CdCl2-type NiO₂
functional: r2SCAN+U+rVV10 and r2SCAN+U
effective LO phonon energy ħω_LO: 85 meV

BaCaZnAs₂ [Cmc2₁, no. 36]
functional: r2SCAN+rVV10 and r2SCAN
effective LO phonon energy ħω_LO: 24 meV

SrCuAlSe₃ [P2₁/m, no. 11]
functional: r2SCAN meta-GGA
effective LO phonon energy ħω_LO: 29 meV

Ca₄P₆N₁₂S [I-43m, no. 217]
functional: r2SCAN meta-GGA
effective LO phonon energy ħω_LO: 61 meV